{"compound": "Rh4NiMo3", "space_group": "I4/mmm", "method": "DFT-r2SCAN", "absorptive part of the interband relative permittivity at 3 eV": 28, "absorptive part of the interband relative permittivity at 5 eV": 9.1}
{"compound": "Pt2Mg2Ba", "space_group": "I4/mmm", "method": "DFT-r2SCAN", "absorptive part of the interband relative permittivity at 0.5 eV": 52, "absorptive part of the interband relative permittivity at 0.75 eV": 36, "absorptive part of the interband relative permittivity at 1 eV": 34, "absorptive part of the interband relative permittivity at 1.25 eV": 17, "absorptive part of the interband relative permittivity at 1.5 eV": 10, "absorptive part of the interband relative permittivity at 2 eV": 11}
{"compound": "Na2CrV2Se6", "space_group": "C2/m", "method": "DFT-r2SCAN", "average partial charge on sodium by Bader partitioning [e]": 0.86, "average partial charge on chromium by Bader partitioning [e]": 1.24, "average partial charge on vanadium by Bader partitioning [e]": 1.43, "average partial charge on selenium by Bader partitioning [e]": -0.97}
{"compound": "CuPd3Sr2As4", "space_group": "P-4m2", "method": "DFT-r2SCAN", "principal EFG component V_zz at the Sr site [×10²¹ V/m²]": 0.97, "η of the EFG at Sr": 0.87, "magnitude of the Sr quadrupole coupling constant [MHz]": 7.12, "highest pure quadrupole resonance frequency of strontium [MHz]": 1.11, "principal EFG component V_zz at the Cu site [×10²¹ V/m²]": 0.53, "η of the EFG at Cu": 0.00}
{"compound": "SrPtAl4", "space_group": "Cmcm", "method": "DFT-r2SCAN", "occupation n_5d per Pt atom": 9.1, "centre of gravity of the occupied Pt 5d states with respect to the Fermi energy [eV]": -4.46, "occupation n_3p per Al atom": 2.2, "centre of gravity of the occupied Al 3p states with respect to the Fermi energy [eV]": -3.03}
{"compound": "C19H11NO2", "space_group": "Pc", "method": "r²SCAN+rVV10", "average partial charge on carbon by Bader partitioning [e]": 0.15, "average partial charge on hydrogen by Bader partitioning [e]": 0.07, "average partial charge on oxygen by Bader partitioning [e]": -1.15, "average partial charge on nitrogen by Bader partitioning [e]": -1.27}
{"compound": "AlZn7Ca2", "space_group": "P-4m2", "method": "DFT-r2SCAN", "elastic modulus c11 [GPa]": 93.2, "elastic modulus c12 [GPa]": 33.1, "elastic modulus c13 [GPa]": 59.7, "elastic modulus c33 [GPa]": 86.6, "elastic modulus c44 [GPa]": 32.2, "elastic modulus c66 [GPa]": 28.5}
{"compound": "Y3UO7", "space_group": "Cmcm", "method": "r²SCAN+U", "occupation n_4d per Y atom": 1.1, "VBM-referenced center of mass of the occupied Y 4d partial DOS [eV]": -3.42, "occupation n_6d per U atom": 1.6, "VBM-referenced center of mass of the occupied U 6d partial DOS [eV]": -4.67, "occupation n_5f per U atom": 2.6, "VBM-referenced center of mass of the occupied U 5f partial DOS [eV]": -1.85}
{"compound": "MoOF3", "space_group": "Cm", "method": "r²SCAN+U+rVV10", "dE_g/dP [meV/GPa]": -55.4, "theoretical change in band gap per unit volumetric strain [eV]": 2.23, "theoretical a_V (lowest direct gap) [eV]": 1.52, "d(log moment)/d(log volume)": 0.01, "bulk modulus [GPa]": 40.2}
{"compound": "FeGeP6", "space_group": "C2/m", "method": "DFT-r2SCAN", "mean Fe Bader volume [Å³]": 10.5, "mean Ge Bader volume [Å³]": 13.8, "mean P Bader volume [Å³]": 17.3}
{"compound": "Ba2O2F6", "space_group": "P-1", "method": "DFT-r2SCAN", "average volume per atom [Å³/atom]": 17.3}
{"compound": "AuNi2Ti3", "space_group": "P-3m1", "method": "DFT-r2SCAN", "enthalpy of formation [eV per atom]": -0.39}
{"compound": "Be2KAsH2", "space_group": "Cmcm", "method": "r²SCAN shifted to the HSE06 gap", "direct absorption edge (α = 1 μm⁻¹) [eV]": 3.76, "theoretical absorption onset energy minus bandgap [eV]": 0.63, "direct absorption edge (α = 10 μm⁻¹) [eV]": 4.46, "absorption coefficient at 589 nm from direct transitions [per μm]": 0.00, "ideal PCE at 0.5 μm absorber thickness (direct transitions only) [%]": 0.7}
{"compound": "Ca3O2(AsO4)", "space_group": "Cmc21", "method": "DFT-r2SCAN", "maximum spin moment within an atomic sphere [Bohr magnetons]": 0.42, "altermagnetic stabilisation energy, min E_other − min E_AM [meV per magnetic atom]": -16}
{"compound": "Sc9Te2", "space_group": "Cmc2_1", "method": "DFT-r2SCAN", "bulk modulus K [GPa]": 65}
{"compound": "ScRbO2", "space_group": "R-3m", "method": "DFT-r2SCAN", "shear modulus [GPa]": 65.2, "elastic modulus [GPa]": 163, "Poisson's ratio ν": 0.25, "density [g/cc]": 4.60, "bulk modulus [GPa]": 106, "universal elastic anisotropy (A_U)": 0.64}
{"compound": "Y2LaSi4", "space_group": "Immm", "method": "DFT-r2SCAN", "real part of the dielectric function at 633 nm": -0.77, "Im(ε) at 633 nm": 17}
{"compound": "TiZr2NaF11", "space_group": "C2/m", "method": "r²SCAN+U", "dE_g/dP [meV/GPa]": -59.1, "theoretical change in band gap per unit volumetric strain [eV]": 4.01, "theoretical a_V (lowest direct gap) [eV]": 3.96, "d(log moment)/d(log volume)": -0.02, "bulk modulus [GPa]": 67.9}
{"compound": "InYTeO6", "space_group": "P-31c", "method": "r²SCAN shifted to the HSE06 gap", "refractive index n (λ → ∞)": 1.87, "electronic contribution to the dielectric constant": 3.50, "589 nm refractive index": 1.90, "double refraction at long wavelengths": 0.049, "birefringence value (Δn) at λ = 589 nm": 0.050, "constringence": 45}
{"compound": "NaSr3YP3O12F", "space_group": "P-3", "method": "DFT-r2SCAN", "theoretical minimum direct energy gap [eV]": 6.23}
{"compound": "Sr6PoSe5", "space_group": "C2/m", "method": "r²SCAN+rVV10", "average volume per atom [Å³/atom]": 31.9}
{"compound": "SrCu5Zn7", "space_group": "Imm2", "method": "DFT-r2SCAN", "average partial charge on strontium by Bader partitioning [e]": 1.33, "average partial charge on copper by Bader partitioning [e]": -0.27, "average partial charge on zinc by Bader partitioning [e]": 0.00}
{"compound": "Bi2Ba", "space_group": "Cmcm", "method": "r²SCAN+rVV10", "average volume per atom [Å³/atom]": 36.7}
{"compound": "CuNiV2", "space_group": "P4/mmm", "method": "DFT-r2SCAN", "average partial charge on vanadium by Bader partitioning [e]": 0.75, "average partial charge on nickel by Bader partitioning [e]": -0.82, "average partial charge on copper by Bader partitioning [e]": -0.69}